## Mg3BN3 (P4/mmm), -1.5% biaxial strain in the (001) plane
TPSS results
E_strained − E_unstrained: 4.584 meV per atom
⟨σ_∥⟩ (tension positive): -4.492 GPa

## GeSnS2Te2 (P3m1)
HSE06+D3(BJ) results
formation energy from the elements: -0.26 eV/atom

## SrSiNb2O8 (C2/m)
HSE12s results
K_0: 63 GPa

## AgIn5S8 (P-42m)
PET-MAD-S 1.6 (machine-learned potential) results
Hill shear modulus: 14.16 GPa
Hill-averaged Young's modulus: 37.00 GPa
single-crystal elastic constant C11: 46.16 GPa
single-crystal elastic constant C12: 34.73 GPa
single-crystal elastic constant C13: 23.17 GPa
single-crystal elastic constant C33: 37.95 GPa